First-principles data

YBeO2F (Cmcm) was studied in r2SCAN, where its magnetic moment equals 0.00 μB per atom.
Within PBE, Zr2TiAl4Si3 (Amm2, No. 38) is found to have a magnetic moment of 0.00 μB per atom.
Within r2SCAN, YCu4Cd (F-43m, No. 216) is found to have a magnetic moment of 0.00 μB per atom.
Fe7Pt (Im-3m, No. 229) was studied in PBE, where its magnetic moment equals 2.38 μB per atom.
Within PBE, KCr5S8 (C2/m, No. 12) is found to have a magnetic moment of 0.21 μB per atom.
Within r²SCAN+rVV10, RbBi2IF6 (C2, No. 5) is found to have a magnetic moment of 0.00 μB per atom.
MgPtO3 (R-3, No. 148) was studied in r2SCAN, where its magnetic moment equals 0.00 μB per atom.
LiSrSF (P4/nmm, No. 129) was studied in HSEsol, where its magnetic moment equals 0.00 μB per atom.
Within HSE06, BYF (C2/m, No. 12) is found to have a magnetic moment of 0.00 μB per atom.
Within r2SCAN, YBe2Si2 (P4/nmm, No. 129) is found to have a magnetic moment of 0.00 μB per atom.
α-cesium molybdate was studied in HSE06, where its magnetic moment equals 0.00 μB per atom.
Gd2Ga9 (P-62m) was studied in r2SCAN, where its magnetic moment equals 0.00 μB per atom.
Within PBE, LaOsC (P4_2/mmc, No. 131) is found to have a magnetic moment of 0.00 μB per atom.
Within PBE, LaYFe2I (P3m1, No. 156) is found to have a magnetic moment of 0.40 μB per atom.
Ca3Si2B12 (Cmmm, No. 65) was studied in r2SCAN, where its magnetic moment equals 0.00 μB per atom.
KSc(SO4)2 (Cm, No. 8) was studied in PBE0, where its magnetic moment equals 0.00 μB per atom.
Within r²SCAN+rVV10, Li3VS4 (P-43m, No. 215) is found to have a magnetic moment of 0.00 μB per atom.
Within r²SCAN+rVV10, terbium monotelluride (Fm-3m, No. 225) (remark: 4f moments left out) is found to have a magnetic moment of 0.00 μB per atom.
Within HSEsol, LaCdAlS4 (I-4, No. 82) is found to have a magnetic moment of 0.00 μB per atom.
Hg(NO3)2 (P2_1/c, No. 14) was studied in r²SCAN+rVV10, where its magnetic moment equals 0.00 μB per atom.
RhGeS (P2_1/c, No. 14) was studied in r2SCAN, where its magnetic moment equals 0.00 μB per atom.
Sr2MnOF5 (C2/m, No. 12) was studied in r²SCAN+U, where its magnetic moment equals 0.00 μB per atom.
Within r2SCAN, Ca2Pd2Bi (C2/c, No. 15) is found to have a magnetic moment of 0.00 μB per atom.
Within r2SCAN, Lu2CrFeSi4 (Amm2) is found to have a magnetic moment of 0.50 μB per atom.